First-principles data

Q: What does r2SCAN+U give for CaF6MnSr in No. 149?
A: The C11 is 114 GPa, the C12 is 62.7 GPa, the C13 is 54.8 GPa, the C33 is 60.6 GPa, the C44 is 37.1 GPa and the C15 is -1.2 GPa.

Task: estimate the r2SCAN result for BaMn2P2 in No. 139.
Answer: C11 126 GPa, C12 14.1 GPa, C13 30.8 GPa, C33 91.3 GPa, C44 28.3 GPa and C66 41.1 GPa

Task: estimate the r2SCAN result for Cu4La3Zn2 in No. 12.
Answer: C11 76.1 GPa, C12 63.5 GPa, C13 54.1 GPa, C22 101 GPa, C23 60.5 GPa and C33 80.5 GPa

Q: What does r2SCAN give for MgO7Se2 in No. 2?
A: The C45 is -11.0 GPa, the C46 is -4.0 GPa and the C56 is 3.4 GPa.